We ran optPBE-vdW on Pb2CdO2Cl2 in C2/m and found that its cell volume per atom is 23 Å³/atom.